{"formula": "manganese disulphide", "sg": "Pa3̄, #205", "case": "(001) face, 10.9 Å thick layer", "xc": "GGA-PBE", "magnetization M [Bohr magnetons per atom]": 0.64}
{"formula": "Pt3Ni4", "sg": "C2/m", "case": "(100) surface, 10.7 Å film", "xc": "GGA-PBE", "magnetization M [Bohr magnetons per atom]": 0.57}
{"formula": "rocksalt neodymium(III) nitride", "xc": "HSE06+D3(BJ)", "magnetization M [Bohr magnetons per atom]": 1.50, "experiment": "saturation moment per atom 1.55 μB (NaCl type, 0 K)"}
{"formula": "VBiN₂F₂", "sg": "Cmmm, #65", "case": "(010) face, 15.1 Å thick layer", "xc": "GGA-PBE", "magnetization M [Bohr magnetons per atom]": 0.13}